Simulation summary

## YBiO2F2 (space group No. 115), neutral vacant Y site (Va_Y), 24-atom simulation cell
r²SCAN results
calculated widest DOS gap near the Fermi level E_F: 2.159 eV
calculated HOMO-LUMO energy gap ΔE_HL: 0.680 eV